PbIn12Sr6As11 (P31m, No. 157) was studied in r2SCAN (remark: doubtful: the moment doesn't fit the electron count, so bands are partly filled on this k-mesh), where its calculated highest occupied to lowest unoccupied eigenvalue gap equals 0.000 eV.

Within GW (G0W0@PBE), ferroelectric NbLiO3 (R3c, No. 161) is found to have a calculated band gap of 5.1 eV. In experiments on it, the band gap is 4.0 eV (approximate value).

Within PBE, SnGe2SiO8 (Pm) (remark: doubtful: it includes the strain energy of another functional's geometry) is found to have an alloy formation enthalpy from the P2/m parent compounds Ge3SiO8 and Sn3SiO8 of 27.98 meV per atom.

PbSnZr2Ba4O12 (I4/mmm, No. 139) was studied in PBEsol, where its enthalpy of formation equals -2.8 eV per atom.

The (110) surface of NbN (I41md) (4.1 Å film) was studied in PET-OMat-S (machine-learned potential), where its surface energy per unit area equals 2.4 J m-2.

Within PBE, a neutral native O interstitial in corundum-type Ga2O3 (40-atom supercell, Ga-rich conditions) is found to have an energy of formation of 5.9 eV.

AlSc3N4 (Pm-3m, No. 221) was studied in PBEsol, where its unit cell dimension a equals 4.395 Å.

Within PBE+rVV10L, a (100)-oriented surface of Pd2SrAs2 (I4/mmm, No. 139) (d_slab = 6.7 Å) is found to have a work function Φ of 4.0 eV.

Within PBEsol, Ta substituting for Nb in NbV3O8 (C2/m) (1 in 4) is found to have a near-Fermi-level density of states (DOS, window half-width ≈ 0.4 eV) of 0.514 states/eV per atom, a spin polarization near the Fermi level of 84.72 %, a net spin magnetisation per cell of 15.99 μ_B and a maximum site-projected spin moment of 1.048 μ_B.

A (100)-oriented surface of MoZrTe8 (P422, No. 89) (d_slab = 12.9 Å) was studied in PBEsol, where its surface energy per unit area equals 0.2 J m-2.

A neutral vacancy on the O sublattice (site 2 of 6) in Zn2MgO3 (Cm, No. 8) (36-atom supercell) was studied in PBE, where its average displacement of first-nearest-neighbor atoms away from the defect site equals -0.116 Å and its largest host-atom relaxation distance equals 0.215 Å.

ZnMgI4 (P2/m, No. 10) was studied in PBEsol+D3(BJ), where its harmonic average of the effective mass of holes over crystal directions equals 0.655 m₀.